{"compound": "amorphous InGaZnO4 surface with OH at an areal density of 6.9 nm⁻²", "system": "surface Ga atom (bonded to 3 O, and to C of the adsorbate; 1.1 Å below the adsorbate-free surface's top heavy atom) beside intact adsorbed CF2, coverage 0.86 per nm²", "method": "r2SCAN on r2SCAN+rVV10 geometries", "remark": "one small patch, and a learned potential made the glass; the surface is metastable, as it has a lower form; a bond of the surface opens", "Bader charge of Ga (ground state) [e]": 1.71, "Bader charge of Ga (with the core hole, counting its charge) [e]": 2.05}
{"compound": "hexagonal GaN", "system": "H(i)-V(Ga), charge -2", "method": "r2SCAN meta-GGA", "Bader charge of Ga (mean over 2 atoms 3.4 Å from the defect's centre) [e]": 1.61, "Bader charge of Ga (mean over 2 atoms 3.5 Å from the defect's centre) [e]": 1.61}